First-principles data

DFT (r2SCAN) run on RhPt2Bi4 [C2/m], (20-1) surface finished: surface energy = 0.46 J/m²
DFT (r2SCAN) run on zircon-type VTmO4 finished: formation energy = -3.33 eV per atom